crystal & space group & system & functional & result \\
\hline
Co5Fe3 & No. 47 & - & DFT-PBEsol & mean atomic volume 11 Å³ per atom \\
Al2CoPt & No. 4 & +0.75% uniaxial strain along [100] & DFT-PBEsol & maximum distance from Co to its first-shell neighbors 2.939 Å; mean lateral strain ε_lat -0.221 % \\